Calculated properties

r2SCAN+U gives orthorhombic Sr$_{5}$Pu$_{3}$O$_{12}$ (Amm2, No. 38) an electrons per atom (filled shells, Pu 6d) of 1.5, a band centre from the valence band top (filled shells, Pu 6d) of -4.35 eV, an electrons per atom (filled shells, Pu 5f) of 4.7, a band centre from the valence band top (filled shells, Pu 5f) of -2.47 eV, an electrons per atom (filled shells, O 2p) of 4.9 and a band centre from the valence band top (filled shells, O 2p) of -3.49 eV. r2SCAN meta-GGA predicts that hexagonal Nb$_{4}$SiC$_{2}$As (P-6m2, No. 187) has an electrons per atom (filled shells, As 4s) of 1.5, a band centre from the Fermi level (filled shells, As 4s) of -11.99 eV, an electrons per atom (filled shells, As 4p) of 3.6 and a band centre from the Fermi level (filled shells, As 4p) of -4.11 eV. r2SCAN meta-GGA gives tetragonal NiPt$_{5}$Sb (P4/mmm, No. 123) an electrons per atom (filled shells, Sb 5p) of 3.2 and a band centre from the Fermi level (filled shells, Sb 5p) of -4.73 eV. r2SCAN meta-GGA predicts that trigonal Hf$_{4}$Bi$_{2}$SbP (P-3m1, No. 164) has an electrons per atom (filled shells, Sb 5s) of 1.4, a band centre from the Fermi level (filled shells, Sb 5s) of -10.76 eV, an electrons per atom (filled shells, Sb 5p) of 3.7, a band centre from the Fermi level (filled shells, Sb 5p) of -4.07 eV, an electrons per atom (filled shells, P 3p) of 3.7 and a band centre from the Fermi level (filled shells, P 3p) of -4.50 eV.